DFT results

* amorphous In-Zn oxide (In:Zn = 2:1), In atom (neighbours O at 2.07, 2.07, 2.08, 2.13 and 2.23 Å; nearest metal Zn at 3.25 Å; 2.8 Å from the defect) at interstitial H (charge +1; as a hydroxyl; nearest metals Zn at 2.3 Å, In at 2.6 Å, In at 2.7 Å, In at 2.8 Å and In at 3.0 Å): LAK on r²SCAN geometries (remark: such values missed their lab check, which had only other elements; a learned potential made the glass; the sign means little, as η is near 1) ¹¹⁵In NQCC (C_Q) -193 MHz, quadrupole asymmetry parameter η 0.95